Simulation summary

4H-SiC in P63mc, B on C's site, 4H polytype, charge 0, spin 1/2, on the quasi-cubic site of C, about C1 symmetry, nucleus: C with 4 Si at 1.89 to 1.91 Å, 3.06 Å from the atom with the most spin, mean of 2 alike by PBEsol on HSE06 geometries => isotropic ¹³C hyperfine coupling a 10.2 MHz, axial ¹³C hyperfine coupling b (A∥ = a + 2b) 9.17 MHz, net spin on the atom (in its Voronoi cell) 0.085 electrons
carbon (C) in Fd-3m, C–C defect pair ($\mathrm{C_{i}}$–$\mathrm{C_{i}}$), charge +1, spin 1/2, about C2h symmetry, nucleus: C with 4 C at 1.52 to 1.65 Å, 2.44 Å from the atom with the most spin, mean of 2 alike by PBEsol on HSE06 geometries (remark: not a gapped ground state in this method) => isotropic ¹³C hyperfine coupling a 6.87 MHz, axial ¹³C hyperfine coupling b (A∥ = a + 2b) 1.23 MHz, net spin on the atom (in its Voronoi cell) 0.009 electrons